First-principles data

Crystal  Symmetry  Theory  Result
LiPbBiCl6  P-31c  r2SCAN+rVV10  Bader volume averaged over Li sites 3.7 Å3; Bader volume averaged over Pb sites 24.4 Å3; Bader volume averaged over Bi sites 20.2 Å3; Bader volume averaged over Cl sites 32.4 Å3
I2Pb2Se  R-3m  r2SCAN+rVV10  Bader volume averaged over Pb sites 26.2 Å3; Bader volume averaged over Se sites 33.2 Å3; Bader volume averaged over I sites 48.1 Å3
Th3P4-type Nd3Te4  -  r2SCAN+rVV10  Bader volume averaged over Nd sites 21.3 Å3; Bader volume averaged over Te sites 37.6 Å3
Ca2InO6Ru  P21/c  r2SCAN  Bader volume averaged over Ca sites 11.5 Å3; Bader volume averaged over In sites 11.2 Å3; Bader volume averaged over Ru sites 9.7 Å3; Bader volume averaged over O sites 12.9 Å3